Formula & Space group & Method & Result \\
\hline
Ti$_{2}$V$_{2}$Mo$_{3}$ & R-3m & r2SCAN & Ti-site V$_{zz}$ 0.05 ×10²¹ V/m²; η of the EFG at Ti 0.00; absolute value of the nuclear quadrupole coupling constant of titanium 0.288 MHz; position of the highest-frequency peak in the titanium NQR spectrum 0.062 MHz; V-site V$_{zz}$ 0.09 ×10²¹ V/m²; η of the EFG at V 0.00 \\
NaDyPd$_{6}$O$_{8}$ & Pm-3 & r2SCAN & Na-site V$_{zz}$ 0.00 ×10²¹ V/m²; Dy-site V$_{zz}$ 0.00 ×10²¹ V/m²; O-site V$_{zz}$ -12.0 ×10²¹ V/m²; η of the EFG at O 0.00; absolute value of the nuclear quadrupole coupling constant of oxygen 7.41 MHz; position of the highest-frequency peak in the oxygen NQR spectrum 2.22 MHz \\
Li2PbSiSeS3 & Cm & r2SCAN & Si-site V$_{zz}$ 0.65 ×10²¹ V/m²; η of the EFG at Si 0.26; Se-site V$_{zz}$ 22.9 ×10²¹ V/m²; η of the EFG at Se 0.76 \\
sodium azide & C2/m & r2SCAN & Na-site V$_{zz}$ 0.29 ×10²¹ V/m²; η of the EFG at Na 0.62; absolute value of the nuclear quadrupole coupling constant of sodium 0.724 MHz; position of the highest-frequency peak in the sodium NQR spectrum 0.384 MHz \\
YV$_{2}$Co$_{2}$ & I4/mmm & r2SCAN & Y-site V$_{zz}$ 2.46 ×10²¹ V/m²; η of the EFG at Y 0.00; V-site V$_{zz}$ 3.42 ×10²¹ V/m²; η of the EFG at V 0.00; absolute value of the nuclear quadrupole coupling constant of vanadium 4.30 MHz; position of the highest-frequency peak in the vanadium NQR spectrum 0.921 MHz \\
YCu3Ga2 & P63/mmc & r2SCAN & Y-site V$_{zz}$ -2.79 ×10²¹ V/m²; η of the EFG at Y 0.00; Ga-site V$_{zz}$ 2.20 ×10²¹ V/m²; η of the EFG at Ga 0.00; absolute value of the nuclear quadrupole coupling constant of gallium 9.08 MHz; position of the highest-frequency peak in the gallium NQR spectrum 4.54 MHz \\
HfZrCo$_{2}$ & P4/mmm & r2SCAN & Hf-site V$_{zz}$ -0.73 ×10²¹ V/m²; η of the EFG at Hf 0.00; absolute value of the nuclear quadrupole coupling constant of hafnium 59.2 MHz; position of the highest-frequency peak in the hafnium NQR spectrum 12.7 MHz; Zr-site V$_{zz}$ 0.41 ×10²¹ V/m²; η of the EFG at Zr 0.00 \\
FrLuCuS$_{3}$ & Cmcm & r2SCAN+rVV10 & Cu-site V$_{zz}$ -4.76 ×10²¹ V/m²; η of the EFG at Cu 0.64; absolute value of the nuclear quadrupole coupling constant of copper 25.3 MHz; position of the highest-frequency peak in the copper NQR spectrum 13.5 MHz \\
C$_{13}$H$_{15}$CdI$_{2}$N$_{5}$ & P-1 & r2SCAN+rVV10 & Cd-site V$_{zz}$ 6.06 ×10²¹ V/m²; η of the EFG at Cd 0.94 \\
Tb2Ge2O7 & P41212 & r2SCAN & Ge-site V$_{zz}$ -8.25 ×10²¹ V/m²; η of the EFG at Ge 0.53; absolute value of the nuclear quadrupole coupling constant of germanium 39.1 MHz; position of the highest-frequency peak in the germanium NQR spectrum 6.37 MHz \\
AcMo$_{2}$O$_{7}$F & P2/c & r2SCAN & F-site V$_{zz}$ 1.04 ×10²¹ V/m²; η of the EFG at F 0.16 \\
Y6C3SeS2 & C2/m & r2SCAN & Se-site V$_{zz}$ 2.08 ×10²¹ V/m²; η of the EFG at Se 0.27; S-site V$_{zz}$ 1.22 ×10²¹ V/m²; η of the EFG at S 0.09; absolute value of the nuclear quadrupole coupling constant of sulfur 2.05 MHz; position of the highest-frequency peak in the sulfur NQR spectrum 1.03 MHz \\
La$_{6}$Ge$_{2}$BiSe$_{3}$ & C2/m & r2SCAN+rVV10 & Ge-site V$_{zz}$ 1.07 ×10²¹ V/m²; η of the EFG at Ge 0.18; absolute value of the nuclear quadrupole coupling constant of germanium 5.08 MHz; position of the highest-frequency peak in the germanium NQR spectrum 0.844 MHz; Bi-site V$_{zz}$ 5.22 ×10²¹ V/m²; η of the EFG at Bi 0.83 \\
LaHf4Se8 & R-3m & r2SCAN+rVV10 & La-site V$_{zz}$ -4.18 ×10²¹ V/m²; η of the EFG at La 0.00; absolute value of the nuclear quadrupole coupling constant of lanthanum 20.8 MHz; position of the highest-frequency peak in the lanthanum NQR spectrum 4.46 MHz \\
NaNiP3O9 & R3 & r2SCAN+U & Na-site V$_{zz}$ -0.72 ×10²¹ V/m²; η of the EFG at Na 0.00; absolute value of the nuclear quadrupole coupling constant of sodium 1.80 MHz; position of the highest-frequency peak in the sodium NQR spectrum 0.901 MHz; Ni-site V$_{zz}$ 0.114 ×10²¹ V/m²; η of the EFG at Ni 0.00 \\
Cs$_{2}$GeP$_{4}$O$_{13}$ & P-1 & r2SCAN & Ge-site V$_{zz}$ 2.37 ×10²¹ V/m²; η of the EFG at Ge 0.50; absolute value of the nuclear quadrupole coupling constant of germanium 11.2 MHz; position of the highest-frequency peak in the germanium NQR spectrum 1.83 MHz \\
LaAuGe & P63mc & r2SCAN & La-site V$_{zz}$ -0.44 ×10²¹ V/m²; η of the EFG at La 0.00; absolute value of the nuclear quadrupole coupling constant of lanthanum 2.17 MHz; position of the highest-frequency peak in the lanthanum NQR spectrum 0.465 MHz; Ge-site V$_{zz}$ -4.88 ×10²¹ V/m²; η of the EFG at Ge 0.00 \\
Li$_{3}$Y$_{2}$BiSe$_{6}$ & C2/m & r2SCAN & Y-site V$_{zz}$ -0.194 ×10²¹ V/m²; η of the EFG at Y 0.61; Bi-site V$_{zz}$ -4.61 ×10²¹ V/m²; η of the EFG at Bi 0.45; absolute value of the nuclear quadrupole coupling constant of bismuth 47.1 MHz; position of the highest-frequency peak in the bismuth NQR spectrum 7.72 MHz \\
KCrSnO$_{4}$ & Pm & r2SCAN+U & K-site V$_{zz}$ -4.36 ×10²¹ V/m²; η of the EFG at K 0.50; absolute value of the nuclear quadrupole coupling constant of potassium 6.36 MHz; position of the highest-frequency peak in the potassium NQR spectrum 3.31 MHz; Cr-site V$_{zz}$ 1.68 ×10²¹ V/m²; η of the EFG at Cr 0.21 \\
CaRhGe & P4/nmm & r2SCAN & Ca-site V$_{zz}$ -0.79 ×10²¹ V/m²; η of the EFG at Ca 0.00; absolute value of the nuclear quadrupole coupling constant of calcium 0.778 MHz; position of the highest-frequency peak in the calcium NQR spectrum 0.167 MHz; Rh-site V$_{zz}$ 0.57 ×10²¹ V/m²; η of the EFG at Rh 0.00 \\
Ba2Cr2Ti4O13 & C2/m & r2SCAN+U & Ba-site V$_{zz}$ 12.6 ×10²¹ V/m²; η of the EFG at Ba 0.58; absolute value of the nuclear quadrupole coupling constant of barium 72.0 MHz; position of the highest-frequency peak in the barium NQR spectrum 38.0 MHz; Cr-site V$_{zz}$ -0.83 ×10²¹ V/m²; η of the EFG at Cr 0.59 \\
ScMnNiGe$_{2}$ & I-4m2 & r2SCAN & Ge-site V$_{zz}$ -5.52 ×10²¹ V/m²; η of the EFG at Ge 0.56; absolute value of the nuclear quadrupole coupling constant of germanium 26.1 MHz; position of the highest-frequency peak in the germanium NQR spectrum 4.24 MHz \\
ZrTiAl$_{2}$ & P4/mmm & r2SCAN & Zr-site V$_{zz}$ 1.45 ×10²¹ V/m²; η of the EFG at Zr 0.75; absolute value of the nuclear quadrupole coupling constant of zirconium 6.19 MHz; position of the highest-frequency peak in the zirconium NQR spectrum 1.71 MHz; Ti-site V$_{zz}$ 1.81 ×10²¹ V/m²; η of the EFG at Ti 0.47 \\
Mg$_{17}$Al$_{12}$ & I-43m & r2SCAN & Al-site V$_{zz}$ -0.24 ×10²¹ V/m²; η of the EFG at Al 0.02; absolute value of the nuclear quadrupole coupling constant of aluminum 0.838 MHz; position of the highest-frequency peak in the aluminum NQR spectrum 0.251 MHz \\